crystal & functional & r2SCAN-calculated average m$_h$* [mₑ] & DOS effective mass of electrons m$_{de}$ [mₑ] & m*$_e$ along the lightest axis [mₑ] & largest principal value of the conduction-band effective mass tensor [mₑ] & interband spacing to the next-higher band at the electron band edge [eV] & hole DOS mass [mₑ] \\
\hline
rocksalt SrS & a calculation of effective masses (r²SCAN on HSE06+D3's structure, without spin-orbit coupling) & 0.88 & 1.01 & 0.41 & 0.41 & 4.34 & 2.01 \\